r²SCAN+rVV10 predicts that the band of the rock of CH3 bonded to Si (the highest in wavenumber of 3 such; 2 modes per cell) at the reacting site after the step O-H* + O-SiMe2(NMe2)* → (O)2SiMe2* + HNMe2 (earlier: SiMe2(NMe2)2 binds at O-H and loses NMe2 as HNMe2) on amorphous SiO2 with 4.1 OH/nm² (simulation cell of 1.5 nm²) (remark: one small patch, and a learned potential made the glass; the product may have lower forms) has a share of the assigned vibration in the band of 53 %.